Computed values

[B2GP-PLYP-D3(BJ)//ωB97X-D3(BJ)] the gas-phase dissociation SiOF(OH) → SiF(OH) + O (remark: not checked against measurements): bond strength (BDE, 0 K) = 5.48 eV
[r²SCAN-D4//ωB97X-D3(BJ)] gas-phase dissociation nPrSH → C2H5 + CH2SH, parent molecule: 1-propanethiol (remark: not checked against measurements): bond strength (BDE, 0 K) = 3.08 eV
[B2GP-PLYP-D3(BJ)//ωB97X-D3(BJ)] cleavage of the InFBr–Br bond in gas-phase InFBr2 (remark: not checked against measurements): bond strength (BDE, 0 K) = 3.11 eV
[PBE0-D3(BJ)//ωB97X-D3(BJ)] gas-phase dissociation In(Me-amd) → In + Me-amd, Me-amd: N,N'-dimethylacetamidinato (remark: not checked against measurements): bond strength (BDE, 0 K) = 3.13 eV
[CCSD(T)//ωB97X-D3(BJ)] cleavage of the TaClBr2–Cl bond in gas-phase TaCl2Br2 (remark: not checked against measurements; a ground state's spin is unsure): bond strength (BDE, 0 K) = 4.41 eV
[B2GP-PLYP-D3(BJ)//ωB97X-D3(BJ)] unimolecular gas-phase decomposition of MoCl(CO)3 to MoCl(CO)2 + CO (remark: not checked against measurements; a ground state's spin is unsure): bond strength (BDE, 0 K) = 2.12 eV
[r²SCAN-D4//ωB97X-D3(BJ)] gas-phase dissociation Sn(iPr)(NMe2) → Sn(iPr) + NMe2 (remark: not checked against measurements): bond strength (BDE, 0 K) = 2.57 eV
[B2GP-PLYP-D3(BJ)//ωB97X-D3(BJ)] gas-phase dissociation HfCp2(OH)2 → HfCp2(OH) + OH (remark: not checked against measurements): bond strength (BDE, 0 K) = 4.87 eV
[r²SCAN-D4//ωB97X-D3(BJ)] the gas-phase dissociation HfCpH → HfH + Cp (remark: not checked against measurements; a ground state's spin is unsure; a structure keeps a stray imaginary mode): bond strength (BDE, 0 K) = 4.55 eV
[CCSD(T)//ωB97X-D3(BJ)] gas-phase dissociation GaH2Et → GaH2 + C2H5 (remark: not checked against measurements): bond strength (BDE, 0 K) = 3.05 eV
[PBE0-D3(BJ)//ωB97X-D3(BJ)] the gas-phase dissociation SeHMe → SeMe + H (remark: not checked against measurements): bond strength (BDE, 0 K) = 3.09 eV
[ωB97M-V//ωB97X-D3(BJ)] cleavage of the Ge(OH)2–Cl bond in gas-phase GeCl(OH)2 (remark: not checked against measurements): bond strength (BDE, 0 K) = 1.79 eV
[ωB97M-V//ωB97X-D3(BJ)] separation of gas-phase Si(OSiH3) into neutral Si and SiH3O fragments (remark: not checked against measurements): bond strength (BDE, 0 K) = 5.22 eV
[B2GP-PLYP-D3(BJ)//ωB97X-D3(BJ)] gas-phase dissociation WF5(NEt2) → WF4(NEt2) + F (remark: not checked against measurements): bond strength (BDE, 0 K) = 4.52 eV
[PBE0-D3(BJ)//ωB97X-D3(BJ)] cleavage of the CF3CH(CF2)OH–F bond in gas-phase (CF3)2CHOH, parent molecule: hexafluoroisopropanol (remark: not checked against measurements): bond strength (BDE, 0 K) = 5.16 eV
[ωB97M-V//ωB97X-D3(BJ)] unimolecular gas-phase decomposition of AgCl(CO) to AgCl + CO (remark: not checked against measurements): bond strength (BDE, 0 K) = 0.97 eV
[r²SCAN-D4//ωB97X-D3(BJ)] gas-phase dissociation FeCp(SiH3)(CO) → FeCp(SiH3) + CO (remark: not checked against measurements): bond strength (BDE, 0 K) = 1.81 eV
[CCSD(T)//ωB97X-D3(BJ)] gas-phase dissociation dmap → (CH3)2NCH2CHO + CH3, parent molecule: 1-dimethylamino-2-propoxyl radical (remark: not checked against measurements): bond strength (BDE, 0 K) = 0.35 eV
[r²SCAN-D4//ωB97X-D3(BJ)] unimolecular gas-phase decomposition of SO(OH)2 to SO(OH) + OH, parent molecule: sulfurous acid (remark: not checked against measurements): bond strength (BDE, 0 K) = 2.99 eV
[r²SCAN-D4//ωB97X-D3(BJ)] unimolecular gas-phase decomposition of W(C2H4)(CO)5 to W(C2H4)(CO)4 + CO (remark: not checked against measurements): bond strength (BDE, 0 K) = 1.72 eV
[CCSD(T)//ωB97X-D3(BJ)] cleavage of the Rh(OH)–F bond in gas-phase RhF(OH) (remark: not checked against measurements): bond strength (BDE, 0 K) = 4.44 eV
[r²SCAN-D4//ωB97X-D3(BJ)] the gas-phase dissociation HfCl3(NHtBu) → HfCl2(NHtBu) + Cl (remark: not checked against measurements): bond strength (BDE, 0 K) = 5.30 eV
[r²SCAN-D4//ωB97X-D3(BJ)] cleavage of the SbO–O bond in gas-phase SbO2 (remark: not checked against measurements): bond strength (BDE, 0 K) = 3.27 eV
[r²SCAN-D4//ωB97X-D3(BJ)] gas-phase dissociation Al(vinyl)Cl2 → AlCl2 + C2H3 (remark: not checked against measurements): bond strength (BDE, 0 K) = 3.62 eV
[ωB97M-V//ωB97X-D3(BJ)] cleavage of the ZnI–H bond in gas-phase ZnHI (remark: not checked against measurements): bond strength (BDE, 0 K) = 3.28 eV
[ωB97M-V//ωB97X-D3(BJ)] unimolecular gas-phase decomposition of W(OH)3 to W(OH)2 + OH (remark: not checked against measurements; a ground state's spin is unsure): bond strength (BDE, 0 K) = 4.08 eV
[ωB97M-V//ωB97X-D3(BJ)] gas-phase dissociation 1,3-C4F6 → CF2CFCCF2 + F, parent molecule: hexafluoro-1,3-butadiene (remark: not checked against measurements): bond strength (BDE, 0 K) = 4.62 eV
[r²SCAN-D4//ωB97X-D3(BJ)] unimolecular gas-phase decomposition of La(NH2)3 to La(NH2)2 + NH2 (remark: not checked against measurements): bond strength (BDE, 0 K) = 3.84 eV
[PBE0-D3(BJ)//ωB97X-D3(BJ)] gas-phase dissociation InEt2(hmds) → InEt(hmds) + C2H5, hmds: bis(trimethylsilyl)amido (remark: not checked against measurements): bond strength (BDE, 0 K) = 2.35 eV
[B2GP-PLYP-D3(BJ)//ωB97X-D3(BJ)] the gas-phase dissociation RhH(PF3) → RhH + PF3 (remark: not checked against measurements): bond strength (BDE, 0 K) = 2.35 eV
[ωB97M-V//ωB97X-D3(BJ)] the gas-phase dissociation mmp → CH3OCH2C(O)CH3 + CH3, parent molecule: 1-methoxy-2-methyl-2-propoxyl radical (remark: not checked against measurements): bond strength (BDE, 0 K) = 0.23 eV
[ωB97M-V//ωB97X-D3(BJ)] gas-phase dissociation Al(iPr)3 → Al(iPr)2 + iPr (remark: not checked against measurements): bond strength (BDE, 0 K) = 3.10 eV